According to r2SCAN+rVV10, Cmcm TiSi2(010) on R-3c GaF3(01-12) has a shortest nearest-neighbour distance across the interface of 1.86 Å and an interface dipole (ID) of -3.76 eV.
According to r2SCAN+rVV10, P63/mmc Ti(10-10) on P4/nmm LaOCl(001) has a shortest nearest-neighbour distance across the interface of 2.34 Å and an interface dipole (ID) of 0.534 eV.
At the r2SCAN+rVV10 level, a LaAlO₃ (01-12) [R-3c]/Si (100) [Fd-3m] junction, fit 3 shows a shortest nearest-neighbour distance across the interface of 1.65 Å.
According to r2SCAN+rVV10, a Cu₃Sn (001) [Pmmn]/MgO (100) [Fm-3m] junction has a shortest nearest-neighbour distance across the interface of 2.37 Å and an interface dipole (ID) of 1.20 eV.
According to r2SCAN+rVV10, Fm-3m ZrC(100) on Fm-3m BaSe(100), fit 2 has a shortest nearest-neighbour distance across the interface of 2.98 Å and an interface dipole (ID) of 0.640 eV.
According to r2SCAN+rVV10, an Au (111) [Fm-3m]/SnSe (100) [Pnma] junction has a shortest nearest-neighbour distance across the interface of 2.76 Å and an interface dipole (ID) of 0.932 eV.
According to r2SCAN+rVV10, a PdCoO₂ (0001) [R-3m]/WSe₂ (0001) [P6₃/mmc] junction has a shortest nearest-neighbour distance across the interface of 2.42 Å and an interface dipole (ID) of 0.206 eV.
At the r2SCAN+rVV10 level, Pnma Ba3GeO(010) on F-43m GaP(100) shows a shortest nearest-neighbour distance across the interface of 1.87 Å and an interface dipole (ID) of -4.29 eV.
According to r2SCAN+rVV10, Cmcm TaB(001) on P4/nmm NaMgAs(001) has a shortest nearest-neighbour distance across the interface of 2.39 Å and an interface dipole (ID) of 2.46 eV.
According to r2SCAN+rVV10, P63/mmc La(0001) on P63/mmc InGaO3(0001) has a shortest nearest-neighbour distance across the interface of 2.27 Å and an interface dipole (ID) of -0.884 eV.
At the r2SCAN+rVV10 level, a TiN (100) [Fm-3m]/SiO₂ (001) [P4₁2₁2] junction shows a shortest nearest-neighbour distance across the interface of 1.82 Å.
At the r2SCAN+rVV10 level, a PtSe₂ (0001) [P-3m1]/MgO₂H₂ (0001) [P-3m1] junction shows a shortest nearest-neighbour distance across the interface of 2.44 Å and an interface dipole (ID) of 0.445 eV.
At the r2SCAN+rVV10 level, Pm-3m MgAg(110) on Fm-3m CdF2(111) shows a shortest nearest-neighbour distance across the interface of 1.93 Å and an interface dipole (ID) of -0.407 eV.
At the r2SCAN+rVV10 level, Pm-3m LuPd(110) on Fm-3m LiBr(110), fit 2 shows a shortest nearest-neighbour distance across the interface of 2.75 Å and an interface dipole (ID) of 0.263 eV.
At the r2SCAN+rVV10 level, a La (0001) [P6₃/mmc]/BAs (111)B [F-43m] junction, fit 2 shows a shortest nearest-neighbour distance across the interface of 3.08 Å.
At the r2SCAN+rVV10 level, Pm-3m RuAl(100) on Fm-3m MgO(100), fit 2 shows a shortest nearest-neighbour distance across the interface of 2.30 Å and an interface dipole (ID) of 1.74 eV.
According to r2SCAN+rVV10, a FePt (001) [P4/mmm]/ZnS (100) [F-43m] junction, fit 2 has a shortest nearest-neighbour distance across the interface of 2.34 Å and an interface dipole (ID) of -1.90 eV.
At the r2SCAN+rVV10 level, a Pt (111) [Fm-3m]/CaSnO₃ (0001) [R-3] junction shows a shortest nearest-neighbour distance across the interface of 2.76 Å and an interface dipole (ID) of 2.58 eV.
At the r2SCAN+rVV10 level, Im-3m Nb(110) on I-42m Cu2ZnSiTe4(001) shows a shortest nearest-neighbour distance across the interface of 2.61 Å and an interface dipole (ID) of 0.260 eV.
According to r2SCAN+rVV10, a PrB₆ (111) [Pm-3m]/YOF (0001) [R-3m] junction has a shortest nearest-neighbour distance across the interface of 2.47 Å and an interface dipole (ID) of 0.883 eV.
At the r2SCAN+rVV10 level, a Na (100) [Im-3m]/MgO (100) [Fm-3m] junction shows a shortest nearest-neighbour distance across the interface of 2.56 Å and an interface dipole (ID) of 0.813 eV.
At the r2SCAN+rVV10 level, P-3m1 SiTe2(0001) on P63/mmc BN(0001), fit 2 shows a shortest nearest-neighbour distance across the interface of 3.66 Å and an interface dipole (ID) of 0.263 eV.
At the r2SCAN+rVV10 level, a BaSnO₃ (110) [Pm-3m]/Cu₂O (110) [Pn-3m] junction shows a shortest nearest-neighbour distance across the interface of 1.83 Å and an interface dipole (ID) of 0.485 eV.
According to r2SCAN+rVV10, P4mm BaTiO3(100) on F-43m AlSb(100) has a shortest nearest-neighbour distance across the interface of 1.82 Å.